Relaxed structures from a DFT study of interstitial Ga at the 90° Shockley partial in Si (Fd-3m)

They can include metastable forms and reference structures, such as a clean host or a free molecule. Learned potentials proposed many of the starting structures, and made any amorphous part.

The defect in the dipole's cell (GaSi576, charge +3), relaxed in r2SCAN:
577
Lattice="18.8433 -18.9121 -0.0004 21.0148 18.9121 -0.0003 0 0 15.3992" pbc="T T T"
Si 16.475 -12.977 0.027
Si 23.088 -12.995 0.04
Si 18.688 -12.197 0.027
Si 25.262 -12.159 0.034
Si 11.937 -9.837 0.016
Si 7.476 -6.656 0.038
Si 9.704 -5.788 0.036
Si 30.78 3.407 0.029
Si 30.743 5.818 0.02
Si 32.973 6.68 0.027
Si 28.5 9.86 0.017
Si 15.17 12.176 0.01
Si 21.759 12.207 0.024
Si 17.352 12.995 0.016
Si 23.975 12.99 0.035
Si 21.016 -16.156 0.086
Si 16.595 -15.336 0.058
Si 9.691 -3.374 0.06
Si 31.826 -2.924 0.052
Si 5.072 -2.755 0.094
Si 38.018 -0.391 0.122
Si 35.797 0.425 0.136
Si 35.404 2.775 0.054
Si 8.651 2.894 0.124
Si 4.353 3.563 0.093
Si 17.256 15.347 0.056
Si 23.874 15.352 0.074
Si 19.437 16.155 0.067
Si 4.744 -0.4 0.246
Si 2.49 0.398 0.168
Si 31.524 -0.63 0.376
Si 9.088 0.617 0.526
Si 29.334 -0.632 1.356
Si 11.353 0.629 1.424
Si 15.727 -0.392 1.69
Si 19.864 -3.557 1.836
Si 26.43 -3.563 1.833
Si 13.14 -3.47 1.819
Si 28.657 -2.856 1.774
Si 22.095 -2.776 1.837
Si 15.435 -2.738 1.82
Si 22.381 -0.437 1.836
Si 17.986 0.397 1.762
Si 18.284 2.746 1.818
Si 11.776 2.911 1.78
Si 20.522 3.546 1.837
Si 13.988 3.603 1.799
Si 14.053 5.944 1.838
Si 15.348 -12.191 1.947
Si 15.302 -9.823 1.917
Si 21.948 -9.845 1.917
Si 28.522 -9.795 1.863
Si 17.529 -9.053 1.91
Si 10.828 -9.01 1.943
Si 24.147 -9.037 1.908
Si 30.728 -6.754 1.855
Si 17.546 -6.691 1.873
Si 24.163 -6.69 1.876
Si 10.829 -6.611 1.949
Si 32.921 -5.973 1.943
Si 19.775 -5.915 1.87
Si 26.373 -5.909 1.853
Si 13.084 -5.848 1.871
Si 24.694 0.316 1.89
Si 25.003 2.724 1.882
Si 27.348 3.494 1.856
Si 20.637 5.907 1.869
Si 27.384 5.895 1.899
Si 16.26 6.709 1.861
Si 22.872 6.69 1.883
Si 29.64 6.661 1.94
Si 9.691 6.801 1.857
Si 16.282 9.055 1.895
Si 22.906 9.057 1.913
Si 29.625 9.056 1.942
Si 11.9 9.835 1.86
Si 25.137 9.839 1.921
Si 18.482 9.853 1.907
Si 18.445 12.21 1.942
Si 17.708 -16.141 1.999
Si 19.91 -15.352 2.003
Si 13.128 -12.983 1.953
Si 19.792 -12.993 1.961
Si 21.993 -12.201 1.958
Si 6.322 -5.892 1.969
Si 32.863 -3.641 2
Si 6.246 -3.519 2.007
Si 35.008 -2.764 1.986
Si 8.466 -2.653 2.02
Si 32.05 2.708 1.957
Si 5.445 2.762 2.029
Si 34.254 3.564 1.971
Si 7.575 3.659 2.036
Si 7.511 5.99 1.966
Si 25.112 12.212 1.954
Si 20.647 12.998 1.954
Si 20.54 15.357 1.993
Si 22.741 16.146 2.006
Si 1.423 -0.404 2.09
Si 34.802 -0.399 2.075
Si 39.034 0.41 2.074
Ga 27.228 0.84 2.105
Si 5.81 0.416 2.195
Si 32.606 0.389 2.157
Si 8.088 -0.317 2.386
Si 12.366 -0.305 3.416
Si 14.656 0.409 3.593
Si 29.389 0.379 3.571
Si 29.614 -3.68 3.739
Si 12.018 -2.647 3.737
Si 19.039 -0.401 3.699
Si 21.281 0.405 3.724
Si 14.996 2.754 3.716
Si 17.218 3.54 3.745
Si 10.776 3.759 3.729
Si 18.627 -9.851 3.843
Si 25.226 -9.825 3.839
Si 20.839 -9.074 3.837
Si 14.188 -9.025 3.839
Si 27.426 -9.045 3.788
Si 14.199 -6.65 3.802
Si 20.848 -6.721 3.802
Si 27.42 -6.723 3.78
Si 29.632 -6.001 3.77
Si 16.447 -5.896 3.794
Si 23.056 -5.943 3.798
Si 23.108 -3.602 3.771
Si 16.534 -3.534 3.753
Si 25.319 -2.886 3.776
Si 18.79 -2.755 3.759
Si 28.674 2.719 3.754
Si 21.601 2.751 3.761
Si 23.867 3.537 3.781
Si 17.327 5.899 3.782
Si 23.983 5.903 3.802
Si 10.781 6.064 3.771
Si 12.999 6.75 3.766
Si 19.543 6.695 3.795
Si 26.235 6.677 3.811
Si 12.998 9.073 3.782
Si 19.576 9.057 3.828
Si 26.263 9.058 3.844
Si 15.199 9.842 3.824
Si 21.793 9.843 3.84
Si 21.016 -16.156 3.938
Si 16.577 -15.347 3.919
Si 16.462 -12.987 3.883
Si 23.087 -12.996 3.89
Si 18.676 -12.21 3.881
Si 25.262 -12.16 3.884
Si 11.957 -9.807 3.868
Si 7.478 -6.656 3.889
Si 9.706 -5.788 3.887
Si 9.693 -3.374 3.91
Si 5.074 -2.755 3.945
Si 31.744 -2.81 3.893
Si 35.379 2.769 3.924
Si 30.908 3.525 3.878
Si 4.354 3.562 3.943
Si 30.799 5.897 3.871
Si 33.014 6.725 3.879
Si 28.502 9.858 3.87
Si 15.166 12.179 3.864
Si 21.76 12.206 3.874
Si 17.346 13.004 3.871
Si 23.977 12.99 3.884
Si 17.245 15.36 3.914
Si 23.875 15.352 3.925
Si 19.429 16.16 3.925
Si 25.695 -0.594 3.969
Si 37.968 -0.391 4.013
Si 2.493 0.398 4.023
Si 8.651 2.894 3.974
Si 31.538 -0.451 4.05
Si 4.747 -0.4 4.097
Si 35.716 0.413 4.055
Si 9.091 0.617 4.375
Si 27.928 -0.621 5.085
Si 11.358 0.628 5.273
Si 15.722 -0.394 5.547
Si 28.479 -2.87 5.59
Si 17.978 0.395 5.622
Si 11.779 2.91 5.629
Si 27.323 3.435 5.638
Si 13.991 3.602 5.648
Si 28.519 -9.795 5.712
Si 30.725 -6.767 5.69
Si 17.542 -6.694 5.727
Si 24.115 -6.743 5.732
Si 26.322 -6.019 5.719
Si 13.08 -5.853 5.724
Si 19.77 -5.915 5.725
Si 26.334 -3.711 5.7
Si 19.859 -3.554 5.694
Si 13.138 -3.473 5.672
Si 22.085 -2.761 5.697
Si 15.433 -2.742 5.673
Si 22.284 -0.405 5.665
Si 24.495 0.395 5.699
Si 18.281 2.743 5.67
Si 24.984 2.718 5.679
Si 20.518 3.545 5.688
Si 27.365 5.833 5.702
Si 14.054 5.942 5.687
Si 20.637 5.906 5.718
Si 16.262 6.706 5.71
Si 22.872 6.691 5.729
Si 9.69 6.801 5.706
Si 16.283 9.053 5.743
Si 11.9 9.825 5.703
Si 13.111 -12.997 5.815
Si 19.784 -13.004 5.813
Si 15.335 -12.202 5.805
Si 21.983 -12.218 5.81
Si 21.928 -9.868 5.769
Si 15.296 -9.831 5.771
Si 17.524 -9.058 5.764
Si 24.123 -9.075 5.762
Si 10.82 -9.021 5.796
Si 10.825 -6.619 5.801
Si 6.323 -5.891 5.82
Si 32.899 -5.94 5.772
Si 32.827 -3.595 5.815
Si 34.978 -2.749 5.839
Si 34.221 3.546 5.847
Si 7.511 5.99 5.816
Si 29.616 6.634 5.788
Si 29.615 9.037 5.795
Si 22.906 9.057 5.761
Si 25.136 9.842 5.771
Si 18.482 9.853 5.755
Si 18.444 12.21 5.79
Si 25.113 12.213 5.805
Si 20.647 12.997 5.803
Si 20.538 15.356 5.843
Si 17.704 -16.146 5.853
Si 19.905 -15.359 5.855
Si 6.249 -3.52 5.857
Si 8.468 -2.653 5.87
Si 1.425 -0.406 5.941
Si 39.035 0.407 5.93
Si 32 2.707 5.857
Si 5.446 2.762 5.879
Si 7.576 3.658 5.886
Si 22.741 16.144 5.857
Si 34.579 -0.406 5.971
Si 5.814 0.416 6.045
Si 32.27 0.351 6.108
Si 8.091 -0.317 6.235
Si 12.366 -0.306 7.268
Si 27.76 0.336 7.275
Si 14.655 0.409 7.449
Si 29.586 -3.687 7.53
Si 27.424 -9.067 7.648
Si 27.415 -6.753 7.64
Si 29.614 -6.007 7.582
Si 16.437 -5.907 7.647
Si 23.148 -3.558 7.626
Si 16.527 -3.542 7.608
Si 18.782 -2.759 7.617
Si 25.358 -2.774 7.604
Si 12.018 -2.648 7.589
Si 19.028 -0.403 7.567
Si 25.545 -0.412 7.601
Si 21.265 0.407 7.598
Si 28.366 2.641 7.592
Si 14.996 2.754 7.569
Si 21.608 2.753 7.608
Si 17.219 3.538 7.597
Si 23.881 3.536 7.61
Si 10.778 3.759 7.578
Si 17.328 5.897 7.631
Si 23.983 5.9 7.648
Si 10.782 6.064 7.621
Si 13.001 6.75 7.614
Si 19.544 6.694 7.645
Si 26.242 6.654 7.639
Si 12.998 9.073 7.629
Si 16.461 -12.988 7.735
Si 23.085 -13.001 7.742
Si 18.676 -12.209 7.732
Si 25.26 -12.168 7.736
Si 11.927 -9.85 7.72
Si 18.63 -9.847 7.695
Si 25.222 -9.836 7.692
Si 14.165 -9.051 7.691
Si 20.844 -9.063 7.69
Si 7.477 -6.659 7.739
Si 14.186 -6.669 7.654
Si 20.858 -6.705 7.656
Si 23.068 -5.912 7.652
Si 9.705 -5.79 7.738
Si 30.719 3.374 7.737
Si 30.716 5.792 7.728
Si 32.951 6.663 7.732
Si 26.266 9.041 7.683
Si 19.577 9.056 7.676
Si 21.794 9.842 7.689
Si 15.195 9.852 7.662
Si 28.499 9.855 7.719
Si 15.157 12.193 7.693
Si 21.761 12.205 7.723
Si 17.341 13.005 7.715
Si 23.977 12.989 7.734
Si 21.016 -16.159 7.788
Si 16.574 -15.349 7.771
Si 9.693 -3.376 7.76
Si 31.736 -2.86 7.756
Si 5.075 -2.756 7.794
Si 37.935 -0.397 7.841
Si 35.375 2.764 7.779
Si 8.653 2.894 7.824
Si 4.353 3.558 7.794
Si 17.235 15.361 7.756
Si 23.877 15.351 7.774
Si 19.42 16.157 7.769
Si 4.75 -0.401 7.946
Si 2.496 0.396 7.871
Si 35.667 0.402 7.878
Si 31.259 -0.584 8.106
Si 9.094 0.617 8.225
Si 28.985 -0.618 9.012
Si 11.358 0.63 9.124
Si 15.721 -0.394 9.405
Si 30.718 -6.756 9.522
Si 26.404 -3.597 9.521
Si 13.136 -3.475 9.523
Si 19.868 -3.55 9.546
Si 28.613 -2.89 9.464
Si 15.431 -2.742 9.527
Si 22.097 -2.749 9.548
Si 22.331 -0.396 9.522
Si 17.976 0.396 9.486
Si 24.563 0.409 9.537
Si 18.286 2.745 9.521
Si 24.958 2.746 9.548
Si 11.779 2.912 9.48
Si 20.525 3.546 9.537
Si 27.261 3.486 9.528
Si 13.992 3.603 9.5
Si 14.055 5.944 9.537
Si 11.897 9.833 9.544
Si 21.942 -9.851 9.618
Si 15.29 -9.839 9.62
Si 28.522 -9.805 9.569
Si 17.519 -9.059 9.614
Si 10.814 -9.027 9.646
Si 24.139 -9.048 9.611
Si 17.543 -6.695 9.578
Si 24.15 -6.704 9.577
Si 32.907 -5.97 9.625
Si 13.077 -5.856 9.574
Si 19.772 -5.91 9.576
Si 26.355 -5.934 9.553
Si 20.639 5.906 9.568
Si 27.34 5.862 9.575
Si 29.598 6.628 9.642
Si 16.263 6.709 9.556
Si 22.874 6.69 9.578
Si 9.693 6.794 9.56
Si 29.612 9.032 9.645
Si 16.282 9.056 9.583
Si 22.907 9.054 9.61
Si 25.14 9.83 9.616
Si 18.483 9.851 9.603
Si 18.443 12.209 9.635
Si 17.707 -16.145 9.7
Si 19.908 -15.355 9.704
Si 13.095 -13.014 9.66
Si 19.79 -12.998 9.662
Si 15.322 -12.21 9.651
Si 21.989 -12.206 9.659
Si 10.823 -6.623 9.651
Si 6.323 -5.894 9.668
Si 32.837 -3.638 9.665
Si 6.248 -3.522 9.706
Si 34.977 -2.758 9.685
Si 8.467 -2.654 9.72
Si 31.962 2.664 9.685
Si 5.449 2.761 9.728
Si 34.188 3.528 9.684
Si 7.577 3.657 9.736
Si 7.512 5.987 9.668
Si 25.115 12.205 9.652
Si 20.646 12.994 9.651
Si 20.538 15.354 9.687
Si 22.74 16.143 9.703
Si 1.416 -0.408 9.78
Si 34.607 -0.411 9.827
Si 39.022 0.405 9.758
Si 5.819 0.415 9.892
Si 32.317 0.319 9.966
Si 8.094 -0.318 10.084
Si 12.364 -0.305 11.121
Si 28.031 0.319 11.071
Si 14.654 0.411 11.304
Si 29.643 -3.735 11.406
Si 25.408 -2.747 11.444
Si 12.015 -2.648 11.438
Si 19.053 -0.401 11.421
Si 25.744 -0.405 11.365
Si 28.406 2.652 11.428
Si 14.998 2.756 11.42
Si 17.222 3.542 11.448
Si 10.777 3.757 11.43
Si 18.636 -9.841 11.542
Si 25.226 -9.828 11.539
Si 20.851 -9.053 11.537
Si 14.167 -9.048 11.54
Si 27.423 -9.048 11.491
Si 14.189 -6.667 11.503
Si 20.875 -6.693 11.503
Si 27.419 -6.728 11.478
Si 29.637 -6.04 11.451
Si 16.44 -5.904 11.497
Si 23.089 -5.894 11.496
Si 16.533 -3.539 11.458
Si 23.186 -3.537 11.466
Si 18.79 -2.755 11.467
Si 21.301 0.407 11.453
Si 21.605 2.757 11.468
Si 23.866 3.548 11.476
Si 17.329 5.902 11.482
Si 23.976 5.909 11.508
Si 10.783 6.061 11.474
Si 19.548 6.693 11.498
Si 26.231 6.671 11.508
Si 12.998 6.755 11.462
Si 12.995 9.08 11.475
Si 19.577 9.054 11.526
Si 26.261 9.051 11.544
Si 15.201 9.836 11.512
Si 21.796 9.835 11.542
Si 15.168 12.169 11.541
Si 21.022 -16.157 11.633
Si 16.571 -15.347 11.613
Si 16.462 -12.986 11.579
Si 23.089 -12.996 11.589
Si 18.678 -12.203 11.579
Si 25.263 -12.161 11.584
Si 11.93 -9.847 11.568
Si 7.476 -6.66 11.589
Si 9.703 -5.791 11.587
Si 9.691 -3.376 11.61
Si 31.783 -2.894 11.618
Si 5.074 -2.757 11.641
Si 35.371 2.762 11.615
Si 30.738 3.385 11.58
Si 4.357 3.562 11.641
Si 30.726 5.799 11.574
Si 32.956 6.668 11.579
Si 28.497 9.855 11.569
Si 21.761 12.2 11.572
Si 17.345 13 11.563
Si 23.978 12.983 11.581
Si 23.877 15.346 11.62
Si 17.244 15.354 11.6
Si 19.427 16.156 11.615
Si 37.96 -0.395 11.688
Si 2.5 0.398 11.706
Si 35.705 0.404 11.719
Si 8.652 2.894 11.674
Si 4.751 -0.401 11.788
Si 31.356 -0.612 11.971
Si 9.089 0.617 12.077
Si 29.103 -0.618 12.902
Si 11.352 0.629 12.975
Si 28.65 -2.885 13.312
Si 15.729 -0.393 13.254
Si 17.99 0.396 13.335
Si 24.697 0.403 13.335
Si 11.778 2.91 13.33
Si 13.989 3.608 13.348
Si 28.52 -9.793 13.414
Si 30.733 -6.771 13.391
Si 17.553 -6.689 13.425
Si 24.162 -6.693 13.424
Si 13.078 -5.854 13.422
Si 19.785 -5.903 13.422
Si 26.368 -5.92 13.401
Si 26.434 -3.581 13.368
Si 13.136 -3.473 13.371
Si 19.888 -3.542 13.39
Si 15.431 -2.74 13.373
Si 22.126 -2.742 13.388
Si 22.424 -0.394 13.353
Si 18.286 2.746 13.375
Si 24.986 2.746 13.391
Si 20.526 3.543 13.398
Si 27.285 3.478 13.368
Si 20.639 5.904 13.426
Si 27.355 5.858 13.426
Si 14.052 5.95 13.387
Si 16.261 6.71 13.408
Si 22.877 6.682 13.445
Si 9.69 6.802 13.408
Si 16.282 9.056 13.44
Si 11.902 9.823 13.404
Si 17.717 -16.14 13.54
Si 19.915 -15.35 13.548
Si 13.106 -13.005 13.505
Si 19.796 -12.992 13.508
Si 15.332 -12.202 13.498
Si 21.994 -12.2 13.506
Si 15.297 -9.832 13.467
Si 21.949 -9.844 13.466
Si 17.527 -9.053 13.461
Si 10.817 -9.022 13.493
Si 24.146 -9.038 13.458
Si 10.824 -6.62 13.499
Si 32.926 -5.996 13.475
Si 6.321 -5.892 13.518
Si 32.883 -3.672 13.514
Si 35.007 -2.763 13.537
Si 31.986 2.673 13.526
Si 34.208 3.537 13.529
Si 7.511 5.989 13.517
Si 29.609 6.634 13.489
Si 29.615 9.037 13.493
Si 22.907 9.05 13.469
Si 25.137 9.835 13.475
Si 18.483 9.85 13.452
Si 18.446 12.206 13.484
Si 25.112 12.209 13.506
Si 20.648 12.994 13.499
Si 20.541 15.352 13.534
Si 22.743 16.142 13.55
Si 6.245 -3.52 13.556
Si 8.465 -2.653 13.569
Si 1.44 -0.406 13.622
Si 39.061 0.413 13.593
Si 5.446 2.762 13.578
Si 7.575 3.658 13.586
Si 34.673 -0.409 13.671
Si 5.809 0.415 13.743
Si 32.405 0.335 13.796
Si 8.086 -0.317 13.935
Si 12.361 -0.305 14.967
Si 28.131 0.309 14.966
Si 14.649 0.412 15.145
Si 25.789 -0.414 15.249
Si 27.425 -9.042 15.342
Si 27.425 -6.72 15.329
Si 29.642 -6.028 15.308
Si 16.444 -5.901 15.342
Si 23.095 -5.892 15.345
Si 29.661 -3.718 15.265
Si 16.536 -3.536 15.301
Si 23.189 -3.535 15.315
Si 18.794 -2.755 15.306
Si 25.417 -2.753 15.296
Si 12.015 -2.647 15.287
Si 19.085 -0.404 15.261
Si 21.355 0.393 15.286
Si 21.621 2.744 15.322
Si 28.447 2.673 15.281
Si 14.993 2.757 15.267
Si 17.216 3.544 15.296
Si 23.893 3.511 15.335
Si 10.776 3.76 15.278
Si 17.325 5.902 15.332
Si 10.782 6.064 15.321
Si 19.542 6.698 15.347
Si 12.998 6.754 15.317
Si 12.997 9.078 15.335
Si 18.642 -9.836 15.39
Si 25.228 -9.824 15.388
Si 14.174 -9.041 15.387
Si 20.857 -9.05 15.385
Si 14.193 -6.662 15.35
Si 20.879 -6.691 15.351
Si 23.992 5.885 15.371
Si 26.246 6.658 15.363
Si 26.266 9.045 15.396
Si 19.575 9.059 15.378
Si 15.201 9.841 15.371
Si 21.792 9.844 15.391
